{"formula": "Ni(HCO2)2·2H2O", "sg": "No. 14", "case": "neutral oxygen monovacancy", "xc": "r²SCAN+U", "change in total cell magnetization due to one vacancy [μB]": 0.00}